Calculated properties

Crystal  Symmetry  Theory  Result
hexagonal Y₃CrGa₃Ge₂  P6̄2m  r²SCAN  relative change in magnetic moment per unit volumetric strain, (dM/M)/(dV/V) 0.77; incompressibility K 82.1 GPa
monoclinic Gd₂Fe₁₂P₇  Pm  r²SCAN  shear modulus 75.2 GPa; elastic modulus (E) 187 GPa; Poisson ratio 0.25; crystallographic density Dx 7.32 g/cm3; incompressibility K 122 GPa; universal anisotropy index A^U 0.28
tetragonal BaNi₂InSn  P4/nmm  r²SCAN  number of electrons in occupied 5p states per In atom 2.3; In 5p-band center vs. EF (occupied states) -2.62 eV; number of electrons in occupied 5s states per Sn atom 1.6; Sn 5s-band center vs. EF (occupied states) -7.55 eV; number of electrons in occupied 5p states per Sn atom 3.3; Sn 5p-band center vs. EF (occupied states) -2.59 eV
C11H9ClCuN9  P21/m  r2SCAN+rVV10  copper electric field gradient (Vzz) 8.73 ×10²¹ V/m²; copper electric field gradient (EFG) asymmetry parameter 0.39; absolute value of the nuclear quadrupole coupling constant of copper 46.4 MHz; highest zero-field quadrupole resonance frequency of the Cu nuclei 23.8 MHz; chlorine electric field gradient (Vzz) -9.53 ×10²¹ V/m²; chlorine electric field gradient (EFG) asymmetry parameter 0.81
tetragonal Sc₂MgIr₄In  P4/mmm  r²SCAN  number of electrons in occupied 5p states per In atom 2.3; In 5p-band center vs. EF (occupied states) -3.69 eV
monoclinic Sr₆TiIr₂O₁₂  C2/m  HSE06  maximum magnitude of the atomic-sphere moment μ(Ir) 0.48 μB; maximum magnitude of the atomic-sphere moment μ(O) 0.25 μB
orthorhombic ZnInGaO₄  Cmcm  r²SCAN  ∂Eg/∂p 31.8 meV/GPa; calculated dE_g/d ln V -5.25 eV; calculated hydrostatic deformation potential of the lowest direct gap (dE/d ln V) -5.37 eV; incompressibility K 165 GPa
hexagonal NbTe₂  P6̄m2  r2SCAN+rVV10  unsigned on-site spin magnetic moment (Nb, w/ SOC) 0.52 μB; net spin moment μS from a spin-orbit calculation 0.36 μB per formula unit